DFT results

Crystal; Space group; System; Method; Remark; Result
titanium trialuminide (TiAl3); I4/mmm; F_i diffusion, in the fastest direction, within the (001) plane, under 1 bar each of HF and H2, as if the solution stayed dilute and no compound formed; r2SCAN + harmonic transition-state theory; not checked against measurements; "log10 P (permeability in atoms/m/s, T = 100 °C) -2.7; log10 P (permeability in atoms/m/s, T = 400 °C) 6.3; log10 P (permeability in atoms/m/s, T = 800 °C) 10.6"
tungsten (W); Im-3m; H_i diffusion, no tunneling, under 1 bar of H2, as if the solution stayed dilute and no compound formed; r2SCAN+rVV10 + harmonic transition-state theory on rescaled r2SCAN geometries and vibrations; the same calculation in r2SCAN missed its lab check on activation energies; "log10 P (permeability in atoms/m/s, T = 100 °C) 3.0; log10 P (permeability in atoms/m/s, T = 400 °C) 10.2; log10 P (permeability in atoms/m/s, T = 800 °C) 13.6"
TiSi2; Fddd; N migration by the interstitial mechanism, with a the shortest axis and c the longest, in the fastest direction, along [010], under 1 bar each of NH3 and H2, as if the solution stayed dilute and no compound formed; r2SCAN+rVV10 + harmonic transition-state theory on rescaled r2SCAN geometries and vibrations; not checked against measurements; "log10 P (permeability in atoms/m/s, T = 100 °C) -5.3; log10 P (permeability in atoms/m/s, T = 400 °C) 7.7; log10 P (permeability in atoms/m/s, T = 800 °C) 13.9"
Ag; Fm-3m; O migration by the interstitial mechanism, under 1 bar of O2, as if the solution stayed dilute and no compound formed; PBEsol + harmonic transition-state theory on rescaled r2SCAN geometries and vibrations; the same calculation in r2SCAN missed its lab check on diffusivities; "log10 P (permeability in atoms/m/s, T = 100 °C) 7.6; log10 P (permeability in atoms/m/s, T = 400 °C) 12.3; log10 P (permeability in atoms/m/s, T = 800 °C) 14.5"
copper (Cu); Fm-3m; P_i diffusion, under 1 bar each of PH3 and H2, as if the solution stayed dilute and no compound formed; r2SCAN + harmonic transition-state theory; not checked against measurements; "log10 P (permeability in atoms/m/s, T = 100 °C) -16.3; log10 P (permeability in atoms/m/s, T = 400 °C) 1.5; log10 P (permeability in atoms/m/s, T = 800 °C) 9.9"
cobalt (Co); Fm-3m; N_i diffusion, ferromagnetic, under 1 bar of N2, as if the solution stayed dilute and no compound formed; PBEsol + harmonic transition-state theory on rescaled RPBE geometries and vibrations; the same calculation in RPBE missed its lab check on diffusivities; "log10 P (permeability in atoms/m/s, T = 400 °C) 7.7; log10 P (permeability in atoms/m/s, T = 800 °C) 11.7"
RuAl; Pm-3m; Cl migration by the interstitial mechanism, under 1 bar each of HCl and H2, as if the solution stayed dilute and no compound formed; r2SCAN+rVV10 + harmonic transition-state theory on rescaled r2SCAN geometries and vibrations; "not checked against measurements; the small cell strains the saddle, raising its energy"; "log10 P (permeability in atoms/m/s, T = 100 °C) -76.5; log10 P (permeability in atoms/m/s, T = 400 °C) -34.7; log10 P (permeability in atoms/m/s, T = 800 °C) -15.2"
rhodium aluminide (RhAl); Pm-3m; O_i diffusion, under 1 bar of O2, as if the solution stayed dilute and no compound formed; PBEsol + harmonic transition-state theory on rescaled r2SCAN geometries and vibrations; not checked against measurements; "log10 P (permeability in atoms/m/s, T = 100 °C) 10.9; log10 P (permeability in atoms/m/s, T = 400 °C) 14.1; log10 P (permeability in atoms/m/s, T = 800 °C) 15.7"
CuAl2; I4/mcm; F migration by the interstitial mechanism, in the fastest direction, along [001], under 1 bar of F2, as if the solution stayed dilute and no compound formed; PBEsol + harmonic transition-state theory on rescaled r2SCAN geometries and vibrations; "not checked against measurements; beyond the dilute limit, so only a formal value"; "log10 P (permeability in atoms/m/s, T = 100 °C) 53.0; log10 P (permeability in atoms/m/s, T = 400 °C) 37.5; log10 P (permeability in atoms/m/s, T = 800 °C) 30.3"
scandium trialuminide (Al3Sc); Pm-3m; P_i diffusion, under 1 bar each of PH3 and H2, as if the solution stayed dilute and no compound formed; r2SCAN+rVV10 + harmonic transition-state theory on rescaled r2SCAN geometries and vibrations; not checked against measurements; "log10 P (permeability in atoms/m/s, T = 100 °C) -24.9; log10 P (permeability in atoms/m/s, T = 400 °C) -3.4; log10 P (permeability in atoms/m/s, T = 800 °C) 6.7"
titanium aluminide (TiAl); P4/mmm; N_i diffusion, in the fastest direction, within the (001) plane, under 1 bar each of NH3 and H2, as if the solution stayed dilute and no compound formed; r2SCAN + harmonic transition-state theory; "not checked against measurements; run without spin, though r2SCAN would give the crystal moments; reaching this path from the most stable site may cost more; beyond the dilute limit, so only a formal value"; "log10 P (permeability in atoms/m/s, T = 100 °C) 16.4; log10 P (permeability in atoms/m/s, T = 400 °C) 19.5; log10 P (permeability in atoms/m/s, T = 800 °C) 21.2"
CoAl; Pm-3m; F migration by the interstitial mechanism, under 1 bar each of HF and H2, as if the solution stayed dilute and no compound formed; r2SCAN + harmonic transition-state theory; "not checked against measurements; run without spin, though r2SCAN would give the crystal moments"; "log10 P (permeability in atoms/m/s, T = 100 °C) -41.9; log10 P (permeability in atoms/m/s, T = 400 °C) -15.2; log10 P (permeability in atoms/m/s, T = 800 °C) -2.8"
dimolybdenum carbide (Mo2C); Pbcn; H_i diffusion, no tunneling, in the fastest direction, along [001], under 1 bar of H2, as if the solution stayed dilute and no compound formed; r2SCAN + harmonic transition-state theory; not checked against measurements; "log10 P (permeability in atoms/m/s, T = 100 °C) 8.5; log10 P (permeability in atoms/m/s, T = 400 °C) 13.2; log10 P (permeability in atoms/m/s, T = 800 °C) 15.4"
titanium monosilicide (TiSi); Pnma; F_i diffusion, in the fastest direction, along [010], under 1 bar of F2, as if the solution stayed dilute and no compound formed; r2SCAN + harmonic transition-state theory; "not checked against measurements; beyond the dilute limit, so only a formal value"; "log10 P (permeability in atoms/m/s, T = 100 °C) 14.3; log10 P (permeability in atoms/m/s, T = 400 °C) 15.9"
IrAl intermetallic; Pm-3m; F_i diffusion, under 1 bar of F2, as if the solution stayed dilute and no compound formed; r2SCAN + harmonic transition-state theory; "not checked against measurements; the real crystal is probably full of vacancies, unlike this ideal one"; "log10 P (permeability in atoms/m/s, T = 100 °C) -15.2; log10 P (permeability in atoms/m/s, T = 400 °C) -0.3; log10 P (permeability in atoms/m/s, T = 800 °C) 6.6"
Al; Fm-3m; B migration by the interstitial mechanism, under 1 bar each of B2H6 and H2, as if the solution stayed dilute and no compound formed; RPBE + harmonic transition-state theory on rescaled r2SCAN geometries and vibrations; the same calculation in r2SCAN missed its lab check on diffusivities; "log10 P (permeability in atoms/m/s, T = 100 °C) -1.9; log10 P (permeability in atoms/m/s, T = 400 °C) 11.6"